{"formula": "YSn4", "sg": "Imma", "xc": "r²SCAN", "colour CIELAB (L*)": 89, "colour CIELAB (a*)": 1, "colour CIELAB (b*)": 3, "colour CIELAB (C*)": 3}
{"formula": "Y2Ni3RuGe4", "sg": "P-4m2", "xc": "r²SCAN", "colour CIELAB (L*)": 76, "colour CIELAB (a*)": -2, "colour CIELAB (b*)": 4, "colour CIELAB (C*)": 4}
{"formula": "Sr2RhIrN2", "sg": "Pmmm", "xc": "r²SCAN", "colour CIELAB (L*)": 71, "colour CIELAB (a*)": 8, "colour CIELAB (b*)": 1, "colour CIELAB (C*)": 8}
{"formula": "Ca8Mg", "sg": "I4/mmm", "xc": "r²SCAN", "colour CIELAB (L*)": 91, "colour CIELAB (a*)": -2, "colour CIELAB (b*)": 7, "colour CIELAB (C*)": 7}
{"formula": "Ag8In2Ga", "sg": "C2/m", "xc": "r²SCAN", "colour CIELAB (L*)": 89, "colour CIELAB (a*)": 0.00, "colour CIELAB (b*)": 3, "colour CIELAB (C*)": 3}
{"formula": "Hf6CuZn5", "sg": "Immm", "xc": "r²SCAN", "colour CIELAB (L*)": 79, "colour CIELAB (a*)": -1, "colour CIELAB (b*)": 1, "colour CIELAB (C*)": 1}
{"formula": "SrCaMg2Ni", "sg": "P4/mmm", "xc": "r²SCAN", "colour CIELAB (L*)": 78, "colour CIELAB (a*)": -2, "colour CIELAB (b*)": 3, "colour CIELAB (C*)": 4}
{"formula": "BaPd2Zn", "sg": "R-3m", "xc": "r²SCAN", "colour CIELAB (L*)": 72, "colour CIELAB (a*)": 2, "colour CIELAB (b*)": 4, "colour CIELAB (C*)": 4}
{"formula": "YScSi2", "sg": "Amm2", "xc": "r²SCAN", "colour CIELAB (L*)": 71, "colour CIELAB (a*)": 0.00, "colour CIELAB (b*)": -3, "colour CIELAB (C*)": 3}
{"formula": "Rb2BaBi2O7", "sg": "I4/mmm", "xc": "r²SCAN", "colour CIELAB (L*)": 44, "colour CIELAB (a*)": 4, "colour CIELAB (b*)": -2, "colour CIELAB (C*)": 4}
{"formula": "FeCoNi2", "sg": "Cmmm", "xc": "r²SCAN", "colour CIELAB (L*)": 83, "colour CIELAB (a*)": 2, "colour CIELAB (b*)": 2, "colour CIELAB (C*)": 2}
{"formula": "Ca3Ga2Sn4", "sg": "C2/m", "xc": "r²SCAN", "colour CIELAB (L*)": 77, "colour CIELAB (a*)": -1, "colour CIELAB (b*)": -2, "colour CIELAB (C*)": 3}
{"formula": "AgAuIn", "sg": "I4mm", "xc": "r²SCAN", "colour CIELAB (L*)": 87, "colour CIELAB (a*)": 4, "colour CIELAB (b*)": 2, "colour CIELAB (C*)": 4}
{"formula": "Zr3Ru2Rh", "sg": "P4/mmm", "xc": "r²SCAN", "colour CIELAB (L*)": 74, "colour CIELAB (a*)": 4, "colour CIELAB (b*)": 1, "colour CIELAB (C*)": 4}
{"formula": "AgZn5Ga2", "sg": "I4/mmm", "xc": "r²SCAN", "colour CIELAB (L*)": 94, "colour CIELAB (a*)": 1, "colour CIELAB (b*)": 0.00, "colour CIELAB (C*)": 1}
{"formula": "Ba2InGaN", "sg": "P21/m", "xc": "r²SCAN+rVV10", "colour CIELAB (L*)": 67, "colour CIELAB (a*)": -4, "colour CIELAB (b*)": 3, "colour CIELAB (C*)": 5}